DFT results

- adsorbate-free Ru(0001), C atom (in C14H17Ru; bonded to 3 C and Ru; C-C 1.43 to 1.50 Å, C-Ru 2.17 Å) of the adsorbed product of the step Ru(EtCp)2 → C14H17Ru* + H* (Ru(EtCp)2 dissociates at a C-H bond of an ethyl's CH3), adsorption density 0.99 nm⁻²: r2SCAN+rVV10 (remark: the product may have lower forms) height relative to the topmost heavy atom of the surface before adsorption 5.8 angstrom
- dehydrated amorphous SiO2 surface exposing strained silicon atoms and bearing 1.4 free OH groups per square nanometer, O atom (bonded to C and Si, and to Si of the surface; O-C 1.43 Å, O-Si 1.85 Å, O-surface Si 1.87 Å) of intact adsorbed Si(nPr)(OMe)3, adsorption density 0.69 nm⁻²: r2SCAN+rVV10 (remark: one small patch, and a learned potential made the glass; the surface is metastable, as it has a lower form) height relative to the topmost heavy atom of the surface before adsorption 0.8 angstrom
- bare Mo(110), C atom (bonded to O and W, and to 3 Mo of the surface; C-O 1.36 Å, C-W 2.46 Å, C-surface Mo 2.03 to 2.30 Å; one of 2 alike) of intact adsorbed W(CO)6, coverage 0.89 per nm²: r2SCAN+rVV10 (remark: partly dissociated, with a bond stretched by over 18%) height relative to the topmost heavy atom of the surface before adsorption 1.4 angstrom
- bare (001) surface of monoclinic HfO2, F atom (in F5W; bonded to W, and to Hf of the surface; F-W 1.93 Å, F-surface Hf 2.39 Å) of reacted WF6 (split into F5OW (with O from the slab, on Hf) and F (on Hf)), adsorption density 0.95 nm⁻²: r2SCAN+rVV10 (remark: the surface is metastable, as it has a lower form; other products may be lower) height relative to the topmost heavy atom of the surface before adsorption 0.6 angstrom
- amorphous Al2O3 with 7.2 F per nm², C atom (bonded to O and Co; C-O 1.15 Å, C-Co 1.73 Å) of intact adsorbed CoCp(CO)2, coverage 0.90 per nm²: r2SCAN+rVV10 (remark: one small patch, and a learned potential made the glass; the surface is metastable, as it has a lower form; a bond of the surface opens) height relative to the topmost heavy atom of the surface before adsorption 1.0 angstrom
- NH2/NH-terminated β-Si3N4(0001) with 6.0 NH2 nm⁻² and 6.0 NH nm⁻², F atom (in F5W; bonded to W; F-W 1.92 Å) of the adsorbed product of the step N-H* + WF6 → N-WF5* + HF, adsorption density 0.67 nm⁻²: r2SCAN+rVV10 (remark: the product may have lower forms) height relative to the topmost heavy atom of the surface before adsorption 3.6 angstrom
- bare NiSi(010), in the setting Pnma, whose b is the shortest axis, F atom (bonded to W; F-W 1.83 Å; one of 2 alike) of intact adsorbed WF6, coverage 0.89 per nm²: r2SCAN+rVV10 (remark: the thin slab distorts; the surface is metastable, as it has a lower form; partly dissociated, with a bond stretched by over 18%; at best metastable, as a reacted form is lower) height relative to the topmost heavy atom of the surface before adsorption 2.9 angstrom
- adsorbate-free Rh(111), F atom (bonded to Mo; F-Mo 1.87 Å) of intact adsorbed MoF6, adsorption density 1.01 nm⁻²: r2SCAN+rVV10 height relative to the topmost heavy atom of the surface before adsorption 4.0 angstrom
- pristine CoSi2(111) terminated by a complete Si–Co–Si triple layer, Mo atom (in Cl3Mo; bonded to 3 Cl, and to 4 Si and 3 Co of the surface) of reacted MoCl5 (split into Cl3Mo (on Co and Si), Cl (on Co and Si) and Cl (on Si)), adsorption density 0.91 nm⁻²: r2SCAN+rVV10 (remark: other products may be lower) height relative to the topmost heavy atom of the surface before adsorption 0.9 angstrom
- Ir(111), with a quarter layer of O in fcc hollows (2×2), N atom (bonded to 2 C and Zr; N-C 1.45 Å, N-Zr 2.11 Å) of intact adsorbed ZrCp(NMe2)3, coverage 0.98 per nm²: r2SCAN+rVV10 height relative to the topmost heavy atom of the surface before adsorption 4.2 angstrom
- bare TiSi2 (001) substrate (C54 phase), N atom (in C8H24N4Ta; bonded to 2 C and Ta; N-C 1.44 to 1.45 Å, N-Ta 2.03 Å) of reacted Ta(NMe2)5 (split into C8H24N4Ta (on Si and Ti) and C2H6N (on Ti)), adsorption density 0.64 nm⁻²: r2SCAN+rVV10 (remark: the thin slab distorts; the surface is metastable, as it has a lower form; other products may be lower) height relative to the topmost heavy atom of the surface before adsorption 3.8 angstrom